Within HSE06 ΔSCF on r²SCAN+rVV10 geometries, an F atom (bonded to 3 Hf of the surface) of reacted NF3 (split into FN (on O) and 2 × F (on Hf)) on hydroxyl-covered monoclinic HfO$_2$($\bar{1}$11) with OH densities of 2.3 nm⁻² (terminal) and 2.3 nm⁻² (bridging) (θ = 0.76 nm⁻²) (remark: not checked against measurements; other products may be lower) is found to have a ΔBE(F 1s) vs. F bonded to N in NF$_3$(g) of -4.25 eV.